{"compound": "lead tin titanium oxide (Pb₂SnTiO₆)", "space_group": "Pmm2, No. 25", "system": "+2.25% shear deformation between [100] and [010]", "method": "DFT-PBE", "energy relative to the unstrained structure [meV/atom]": 1.828, "shear stress σ_s [GPa]": 1.739}